Calculated properties

SCAN predicts that rhombohedral Pb2InGa3O8 (space group R-3m, no. 166) (remark: doubtful: it includes the strain energy of another functional's geometry) has an energy of mixing from PbIn2O4 and PbGa2O4 in the Fd-3m structure of -17.98 meV/atom.